Simulation summary

When Sc$_6$As$_5$Se [C2/m] is calculated with r2SCAN, the elastic shear modulus is 64 GPa and the modulus of elasticity is 155 GPa.
We ran r2SCAN on Pb$_2$ZrTiO$_6$ [R3] and found that its crystal density is 7.98 g cm⁻³, its energy relative to competing phases is 31 meV per atom and its cohesive energy is 5.92 eV/atom.
We ran r2SCAN on Y$_4$N$_3$ [R$\bar{3}$m] and found that its second-largest principal plasma energy ħω_p as a fraction of the largest is 1, its solar-weighted absorptance of a planar surface is 58 %, its visible light transmission (VLT) at 10 nm film thickness is 71 %, its −ε$_1$/ε$_2$ at 633 nm is 0.28, its reflectance at 633 nm is 38 % and its difference in reflectivity between polarization directions at a wavelength of 633 nm is 25 points.
We ran r2SCAN on Lu6PtBi2 [P-62m] and found that its volume per atom is 26.3 Å³/atom.
We ran r2SCAN on Mg$_3$Ga [Pm$\bar{3}$m] and found that its elastic shear modulus is 26 GPa and its modulus of elasticity is 66 GPa.
When La$_{12}$Ni$_6$Zn [Im$\bar{3}$] is calculated with r2SCAN, the elastic shear modulus is 13 GPa and the modulus of elasticity is 35 GPa.
When NaCaP [P-62m] is calculated with r2SCAN0, the static k value is 16.6.
When CaV$_4$S$_8$ [F$\bar{4}$3m] is calculated with r2SCAN, the maximum atomic magnetic moment μ$_{max}$ is 1.46 μB, the J$_s$ is 0.27 T and the energy change from FM to the most stable non-FM ordering is 21 meV per magnetic atom.
When TaNbW [Fmm2] is calculated with r2SCAN, the second-largest principal plasma energy ħω_p as a fraction of the largest is 0.89, the solar-weighted absorptance of a planar surface is 34 %, the visible light transmission (VLT) at 200 nm film thickness is 0.00 %, the −ε$_1$/ε$_2$ at 555 nm is 0.03, the reflectance at 555 nm is 54 % and the difference in reflectivity between polarization directions at a wavelength of 555 nm is 2 points.
We ran r2SCAN+D4 on the (01$\bar{1}$2) surface plane of CdSb$_2$ [P$\bar{3}$m1] (remark: perhaps lowered by a distortion) and found that its surface energy σ is 0.51 J/m².
We ran r2SCAN on InVO$_4$-V and found that its crystal density is 5.79 g cm⁻³, its energy relative to competing phases is 57 meV per atom and its cohesive energy is 5.30 eV/atom. In the lab, InVO4 (phase not stated) shows a density of 4.61 g/cm³ (crystalline phase).
We ran anisotropic Eliashberg theory in PBEsol on Sc$_2$Ni$_2$In [P4/mbm] and found that its T$_c$ obtained by solving the anisotropic Eliashberg equations is 0.0 K.